Computed values

formula	symmetry	system	functional	distance from the Pd atom to its nearest neighbour, Se (charge +2) [Å]	distance from the Pd atom to its nearest neighbour, Se (charge +1) [Å]	distance from the Pd atom to its nearest neighbour, Se (charge 0) [Å]
cristobalite-like germanium(IV) selenide	I-42d	palladium interstitial	r2SCAN+rVV10	2.46	2.49	2.38